Computed values

pyrite-type rhodium diselenide (No. 205) by HSE → spin moment of Rh 0.69 μB
CsCl-type RhHf by vdW-DF-cx → spin moment of Rh 0.00 μB